First-principles data

CsCeHgS<sub>3</sub> in Cmcm; r2SCAN+rVV10; total magnetic moment per atom 0.00 μB per atom